{"formula": "Si", "case": "Se_Si–V_Si, charge -1, spin 1/2, about Cs symmetry, nucleus: Si with 4 Si at 2.36 Å, 4.08 Å from the atom with the most spin, mean of 2 alike", "xc": "HSE06", "remark": "sensitive to the k-mesh; the isotropic part lacks core polarization", "isotropic HFCC of ²⁹Si [MHz]": -15.8, "anisotropic ²⁹Si hyperfine constant b (A∥ = a + 2b) [MHz]": -2.03}